First-principles data

With r²SCAN, we obtain for Cd$_{2}$La$_{3}$Sb$_{3}$O$_{14}$ [No. 166] a mean net atomic charge of La from Bader analysis of 2.20 e, a mean net atomic charge of Cd from Bader analysis of 1.35 e, a mean net atomic charge of Sb from Bader analysis of 3.07 e and a mean net atomic charge of O from Bader analysis of -1.32 e.
With r²SCAN+U, we obtain for MoTi$_{2}$Sr$_{3}$O$_{9}$ [No. 12] a mean net atomic charge of Sr from Bader analysis of 1.64 e, a mean net atomic charge of Ti from Bader analysis of 2.37 e, a mean net atomic charge of Mo from Bader analysis of 2.37 e and a mean net atomic charge of O from Bader analysis of -1.34 e.
Calculations on In3Sn4 [I4/mmm] with r²SCAN yield a mean net atomic charge of In from Bader analysis of 0.05 e and a mean net atomic charge of Sn from Bader analysis of -0.04 e.
Calculations on SnGaAg$_{5}$ [No. 15] with r²SCAN yield a mean net atomic charge of Ag from Bader analysis of -0.10 e, a mean net atomic charge of Ga from Bader analysis of 0.27 e and a mean net atomic charge of Sn from Bader analysis of 0.24 e.